crystal & space group & system & method & third- to second-order force ratio F$_3$/F$_2$ in percent at classical thermal displacements & four-phonon share of heat-carrying phonon scattering in per cent & off-diagonal contribution to lattice thermal conductivity in percent \\
\hline
FePbP$_2$O$_7$ & No. 14 & temperature: 300 K & r2SCAN+U & 13 & 13 & 33 \\